Computed values

When an ordered monolayer of the carboxylic acid C13H10O2 (R-COOH → RCOO* + H*, R = biphenyl-4-yl, H* on a surface anion) on pristine m-HfO₂(001) (areal density 2.53 nm⁻², 2-molecule supercell) is calculated with optB88-vdW on rev-vdW-DF2 geometries (remark: not checked against measurements; the surface may rebuild to a lower form; includes a rearrangement of the surface), the reaction energy per molecule relative to the uncoated surface and gas-phase molecules (negative = favorable) is -3.45 eV.

When a Ga atom (bonded to 6 O at 1.92 to 2.27 Å) in amorphous GaZnO_x (Ga/Zn = 1/1) (defect-free quenched configuration #7) is calculated with r²SCAN with semicore states (remark: such values missed their lab check; a learned potential made the glass), the nuclear quadrupole coupling constant C_Q of ⁷¹Ga is 14.2 MHz.

We ran DD-r²SCAN on a substitutional Tc impurity in elemental silicon (net magnetization 2 μB (q = +1), 1 μB (q = 0)) (remark: such values missed their lab check) and found that its Franck–Condon shift d_FC in charge state +1, from the geometry of charge state 0 is 0.07 eV, its Huang–Rhys factor in charge state +1, starting from the geometry of charge state 0 is 2.0, its effective mode energy in charge state +1, one-dimensional +1/0 configuration coordinate is 35 meV, its Franck–Condon shift d_FC in charge state 0, from the geometry of charge state +1 is 0.08 eV, its Huang–Rhys factor in charge state 0, starting from the geometry of charge state +1 is 2.1 and its effective mode energy in charge state 0, one-dimensional +1/0 configuration coordinate is 37 meV.

We ran r²SCAN+rVV10 on wurtzite GaN with Ca on 8.33% of the cation sites and Ti on 8.33% of the cation sites ((0001) film at -2% biaxial strain, one quasi-random Ga40Ca4Ti4N48 cell, uniform polarization reversal through the layered hexagonal structure) and found that its transition-state volume per cation is 22.92 Å^3, its c/a ratio at the saddle point is 1.655 and its theoretical band gap (at the transition state) is 2.09 eV.

We ran DFT (PBEsol) on the band of the Hf-Cl stretch of Cl bonded to Hf (the lower in wavenumber of 2 such; one mode per cell) at the reacting site after the step Si-O-H* + HfCl4 → Si-O-HfCl3* + HCl (earlier: SiCl4 binds at O-H and loses Cl as HCl, then H2O replaces the grafted group's Cl with OH, releasing HCl (three times)) on α-cristobalite SiO2(101) with 4.9 single silanols per nm² (1.6 nm² cell) (remark: such values missed their lab check in r2SCAN+rVV10; the product may have lower forms; less sure, as it couples to atoms that were held) and found that its harmonic frequency ω is 317 cm⁻¹.

When V_O + 2 H near the amorphous HfO₂/amorphous SiO₂ interface, model 2 (depth in a-HfO₂ = 1.0 Å, relative to interface 1) is calculated with HSE06 hybrid DFT (remark: one site in one model; not checked against measurements), the BE (positive if bound) vs. 2 separate interstitial H 5.0 Å into a-HfO₂, E_F set at the a-HfO₂ CBM is -0.93 eV.

When gaseous SnCl2(NMe2)2 (name: dichlorobis(dimethylamido)tin) is calculated with binary-encounter-Bethe (BEB) theory on G0W0 levels//ωB97X-D3(BJ) (remark: this method missed its lab check), the peak electron-impact total ionization cross section (TICS) is 27.3 Å².

We ran optB88-vdW//rev-vdW-DF2 on CHOH on the (0001) face of ruthenium precovered by 1,3-cyclohexadiene at 1.3 per nm² (1.59 nm² cell, chd: 1,3-cyclohexadiene) (remark: the same calculation in rev-vdW-DF2 missed its lab check on clean surfaces; an adsorbed state may be short-lived; the search may have missed a lower arrangement of the layer) and found that its energy of formation from CH₄(g), H₂O(g) and H₂(g) is 1.18 eV.

When the 15 non-hydroxyl O atoms (those within 4 Å of the defect) at interstitial H (charge +1; as a hydroxyl; nearest metals Zn at 2.5 Å, Ga at 2.5 Å, Ga at 2.6 Å, Zn at 2.6 Å and Ga at 2.7 Å) in amorphous In-Ga-Zn-O (In:Ga:Zn = 1:4:1) is calculated with r2SCAN meta-GGA (remark: not checked against measurements; a learned potential made the glass; without the cell's charged background, about 0.2 eV higher per unit of positive charge), the average initial-state O 1s BE shift vs. the same atoms in the defect-free cell is 0.13 eV.

When an O atom (bonded to 1 In and 3 Zn at 1.92 to 2.14 Å) in amorphous In-Ga-Zn oxide (In:Ga:Zn = 1:3:6) (defect-free, quenched sample 7) is calculated with r²SCAN with semicore states (remark: such values missed their lab check; a learned potential made the glass), the ¹⁷O C_Q is 3.27 MHz.

When W diffusion along the coincidence interface of Ru(0001) with Ti(0001) (16:13 surface cells in registry, relative rotation 13.9°, titanium strained by 2.2% and 2.2%) is calculated with RPBE (remark: the same calculation in r2SCAN missed its lab check; an idealized interface; metastable, as the host can rebuild around the defect), the E_segr vs the solute in its ground-state site in bulk Ru (<0 = bound) is -0.11 eV.

When a N vacancy next to Y at the Al position in aluminium nitride (charge +2, spin 1/2, about Cs symmetry, nucleus: N with 4 Al at 1.82 to 1.91 Å, 1.82 Å from the atom with the most spin, mean of 2 alike) is calculated with r²SCAN on HSE06 geometries (remark: the sign means little, as η is near 1), the C_Q(¹⁴N) is -0.20 MHz.

When Ag at the coincidence interface of Ir(111) with O-terminated α-quartz SiO2(0001) (most stable site, one solute atom per 0.83 nm², matched at 13:4 surface cells, rotated by 13.9°, SiO2 strained by -0.4% and -0.4%) is calculated with r2SCAN meta-GGA (remark: an idealized interface, with no sites tried inside the SiO2; the partner has distorted), the minimum Ag-Ir distance from the solute is 2.76 Å, the minimum Ag-O distance from the solute is 2.80 Å, the minimum Ag-Si distance from the solute is 3.20 Å, the Bader charge of the Ag solute is 0.33 e and the V_Vor(Ag solute) is 17.2 Å^3.

We ran optB88-vdW on rev-vdW-DF2 geometries on an ordered monolayer of the thiol C18H38S (R-SH → RS* + H*, R = octadecyl, H* on a surface anion) on bare (110) surface of RuO₂ (remark: not checked against measurements; r2SCAN+rVV10's magnetism here may be an artefact; a small difference, which magnifies errors; at one density or more, without spin, though the layer may be magnetic) and found that its reaction energy per additional molecule as coverage goes from 2.55 to 3.40 nm⁻² (negative if favourable) is -3.3 eV and its reaction energy per additional molecule as coverage goes from 3.40 to 5.10 nm⁻² (negative if favourable) is -3.3 eV.

When the Ti-P pair (Ti on Mo's site and P on Mo's site) in Mo (space group Im-3m) (108-site supercell, 5.22 Å apart, on lattice sites 5.23 Å apart, sharing no host neighbours) is calculated with r2SCAN meta-GGA, the change in relaxation volume upon pair formation is 0.0 Å^3, the max. displacement of a matrix atom is 0.02 Å, the q_Bader(Ti) is 1.21 e, the closest Ti-Mo contact is 2.74 Å, the off-centre shift of titanium relative to its lattice site is 0.01 Å and the q_Bader(P) is -1.02 e.

When amorphous Hf₂Si₂O₅N₂ with one added Rh atom (total charge 0, sample mean over the set of cells) is calculated with HSE06 on r²SCAN geometries (remark: not checked against measurements; a learned potential made the glass), the activation barrier for moving 10 Å from the ground-state site is 1.91 eV.

When the reaction O-H* + InCl3 → O-InCl2* + HCl (first ligand exchange) on hydroxylated wurtzite ZnO(0001), with 5.6 bridging OH per nm² (1.08 nm² cell) is calculated with r²SCAN+rVV10 (remark: the polar slab has an unscreened field), the reaction-induced change in the cell's outward surface dipole, with any gaseous byproduct removed, relative to the surface before the step is -0.98 e Å.

We ran HSE06-D3(BJ)//r²SCAN+rVV10 on the etch step (*Ge)2(*GeH)Ge(OH) + HF(g) → (*Ge)2GeF(OH) + *GeH2 (HF breaking the Ge-Ge dimer bond) on slab of Ge(100)-(2×1) with one OH and one H bonded to every dimer, OH lining one side of the row and H the other (Ge site (starting bonds O 1.80, Ge 2.44, Ge 2.45, Ge 2.51 Å) whose 2.51 Å bond is broken, cell area 1.28 nm²) (remark: its k-points omit Γ, so the gap may be too wide) and found that its theoretical band gap of the thin slab before the reaction step, including surface states is 1.77 eV, its highest occupied level of the slab relative to the vacuum level before reaction is -5.31 eV, its lowest unoccupied orbital energy of the initial slab on the absolute vacuum scale is -3.55 eV, its theoretical band gap of the thin slab at the transition state, including surface states is 1.56 eV and its theoretical electronic gap of the thin slab model with surface-bound products, counting surface states is 1.86 eV.

We ran DD-PBE0 on HSE06 geometries on F at the O position next to C at the Al position in corundum (aluminum(III) oxide) (charge +3, spin 1/2, about C1 symmetry, nucleus: Al with 5 O at 1.81 to 2.00 Å, 2.0 Å from the atom with the most spin) (remark: the isotropic part lacks core polarization) and found that its ²⁷Al Fermi contact coupling A_iso is -12.8 MHz and its ²⁷Al anisotropic hyperfine constant b (A∥ = a + 2b) is 1.01 MHz.

We ran HSE06 hybrid DFT on Cl on O's site next to Ta on Zr's site in monoclinic ZrO2 (space group P21/c) (charge -1, spin 1/2, on the O site with 3 Zr at a mean 2.09 Å, about C1 symmetry, nucleus: Cl with 1 Ta at 2.39 Å, 2 Zr at 2.45 to 2.60 Å and 3 O at 2.62 to 2.73 Å, part of the defect, 2.39 Å from the atom with the most spin) (remark: this charge is never the stable one; the isotropic part lacks core polarization; in a test radical the isotropic part was over 25% off the all-electron value) and found that its ³⁵Cl principal hyperfine coupling constant of smallest magnitude is 0.40 MHz, its ³⁵Cl principal hyperfine coupling constant of intermediate magnitude is 0.81 MHz and its chlorine-35 hyperfine interaction principal value of greatest magnitude is -2.13 MHz.

When a surface W atom (bonded to H and 10 W, and to C and Mo of the adsorbate; 0.1 Å above the adsorbate-free surface's top heavy atom) beside intact adsorbed Mo(C6H6)2 on clean W(110) (adsorbate coverage of 0.88 per nm²) is calculated with RPBE ΔSCF on r²SCAN+rVV10 geometries (remark: its lab check passed, but had no case like this; partly dissociated, with a bond stretched by over 18%), the E_B(W 4f7/2) (E_F = 0, calibrated to one experimental line) is 31.35 eV and the tungsten 4f7/2 core-electron binding energy shift (ΔCEBE) from the same level in the substrate is -0.05 eV.

When a shorted capacitor of wurtzite Al0.86B0.14N (0001) between Si-ended NiSi2(111) electrodes (8 cation planes thick, ordered alloy with zigzag chains of the rarer cation, fluorite-type NiSi2 strained to fit the film, abrupt single-domain model, planes counted from the interface that the polarization points away from) is calculated with r²SCAN+rVV10 (remark: not checked against measurements; the electrode is strained by up to 5.8%; an electrode reconstructed), the out-of-plane polar shift between the cation and anion sublattices at cation layer 7 is 0.57 Å and the out-of-plane polar shift between the cation and anion sublattices at cation layer 8 is 0.58 Å.

We ran rev-vdW-DF2 on r²SCAN+rVV10 geometries on the reaction Hf-O + NH3 → Hf-NH2 + H-O of one molecule with one Hf-O bond in amorphous Hf2Si2O5N2 (at one 2.24 Å bond picked for a low transition state, with the attacked Hf bonded to 6 O, and the leaving O to 1 Si and 2 Hf at angles of 98° and 142° to the bond) (remark: barely checked against measurements; a learned potential made the glass; other bonds change too; probably about 0.2 eV too low, to judge by coupled cluster on molecules; the search is unsure in glasses with a metal; includes a lasting rearrangement of the glass) and found that its barrier height ΔE‡ relative to the infinitely separated molecule and glass is -0.17 eV.

When an O atom (bonded to 4 In; 2.91 Å from the defect) at an O vacancy with one H 2.6 Å away (charge -1; as H on metal; the missing O was bonded to 2 In and 1 Ga; the metals nearest to the vacant site are Ga at 1.6 Å, In at 1.9 Å, In at 2.0 Å, Ga at 3.6 Å and In at 3.7 Å) in amorphous InGaO_x (In/Ga = 1/1) is calculated with LAK on r²SCAN geometries (remark: such values missed their lab check; a learned potential made the glass; metals trap two of the electrons, and in HSE06 such forms are almost never as stable as charge +1), the ¹⁷O C_Q is -3.48 MHz.

When an O atom (bonded to 3 Ga; 3.39 Å from the defect) at interstitial H (charge +1; as a hydroxyl; nearest metals Ga at 2.3 Å, Ga at 2.5 Å, In at 2.8 Å, Ga at 2.8 Å and In at 3.3 Å) in amorphous InGaO_x (In/Ga = 1/5) is calculated with r2SCAN meta-GGA (remark: not checked against measurements; a learned potential made the glass; includes a lasting rearrangement of the glass; without the cell's charged background, about 0.2 eV higher per unit of positive charge; with the core hole its sign may differ), the ΔE_B(O 1s, initial state) with respect to the pristine-film O average is -0.08 eV and the initial-state contribution to the O 1s binding energy shift, referenced to the same atom with no defect present is -0.15 eV.

We ran r2SCAN meta-GGA on N on O's site next to Si on Ga's site in beta-Ga2O3 (space group C2/m) (charge 0, at a 4-fold site of O and a 4-fold site of Ga, Cs symmetry, local vibrational mode: the highest of 4, shared by the defect's N and Si) (remark: its lab check passed, but had no case like this) and found that its change in harmonic wavenumber when the defect's silicon-28 atom is replaced by silicon-30 is -6.8 cm⁻¹ and its harmonic ¹⁴N → ¹⁵N isotope shift for the defect N atom is -20.4 cm⁻¹.

We ran PBE0-D3(BJ) on r²SCAN+rVV10 geometries on the reaction Zn-O + H2 → Zn-H + H-O of one molecule with one Zn-O bond in amorphous phase of InGaZnO₄ (on average for 3 bonds taken as representative) (remark: barely checked against measurements; a learned potential made the glass; probably about 0.2 eV too low, to judge by coupled cluster on molecules; the search is unsure in glasses with a metal; reducing the cations instead may be far more favourable) and found that its barrier height ΔE‡ relative to the infinitely separated molecule and glass is 1.53 eV.

When the aqueous cleavage of the Al-N bond of Al(OH)2(H2O)-NHAl(OH)2(H2O) (a cluster model of AlN) by NH2OH (by its O) (3 further explicit waters, etchant at 1 mol/L, a path on which the metal first binds the new group) is calculated with ωB97M-V/C-PCM//B3LYP-D4 (remark: this method missed its lab check; includes the metal's uptake of water; the metal may hold too few waters; forms with a further bridge, which can be much lower, were left out), the ΔG of TS1 for Al-O bond formation at 25 °C with respect to the separate reactants is 15.1 kJ/mol and the product-complex free energy at 25 °C, referenced to the free reactants is -70.3 kJ/mol.

When a Si vacancy near the interface between SiO₂ and relaxed Si₀.₂₅Ge₀.₇₅(001) (at a depth of 0.2 Å in amorphous SiO₂ from interface 1, with 2 O and 2 Si nearest neighbors) is calculated with HSE06 hybrid DFT (remark: one site in one model; the defect moves or rebonds away from this site; includes a wider rearrangement of the stack; not converged with the cell's size; this method missed its lab check; includes rebonding), the ΔQ = (Σ m_i ΔR_i²)^½ between charge states 0 and -2 is 23.2 amu^½ Å.

We ran r2SCAN meta-GGA on an O atom (bonded to 1 In and 3 Zn; 2.62 Å from the defect) at an O vacancy holding one H (charge +1; as H on metal; the missing O was bonded to 4 Zn; nearest metals Zn at 1.8 Å, Zn at 1.8 Å, Zn at 2.0 Å, Zn at 2.4 Å and Zn at 3.1 Å) in amorphous InZnO_x (In/Zn = 1/2) (remark: not checked against measurements; a learned potential made the glass; without the cell's charged background, about 0.2 eV higher per unit of positive charge; with the core hole its sign may differ) and found that its ΔE_B(O 1s, initial state) with respect to the pristine-film O average is 0.28 eV and its initial-state contribution to the O 1s binding energy shift, referenced to the same atom with no defect present is 0.26 eV.

We ran r²SCAN-D4//ωB97X-D3(BJ) on gas-phase electron-impact dissociative ionization of WOCl₄·py to neutral WOCl₃·py + Cl⁺, with 2 electrons outgoing (py: pyridine) (remark: not checked against measurements) and found that its thermodynamic energy threshold E_thr at 0 K is 15.64 eV.

We ran HSE06 on r²SCAN+rVV10 geometries on planar-constrained hexagonal h-AlN with 12.5% of the cations replaced by Zn and 12.5% by Ge (zero pressure, one Al₃₆Zn₆Ge₆N₄₈ SQS) (remark: not checked against measurements) and found that its highest occupied level relative to that of the wurtzite phase, aligned at the anions is 0.94 eV and its shift of the conduction band minimum from its wurtzite-phase value, referenced to the anions is 0.17 eV.